PBEsol gives low cristobalite (SiO₂) (+1.5% biaxial strain in the (001) plane, other dimensions held) a mean nearest-neighbour distance of 1.620 Å, a smallest first-neighbour distance of silicon of 1.620 Å and a distance from Si to its farthest first-shell neighbor of 1.620 Å.